DFT results

beta-HgS (F-43m), uniaxially strained by -1% along [001] | BLYP | lowest q = 0 optical phonon frequency ν_opt (minus sign if imaginary): 132.8 cm^-1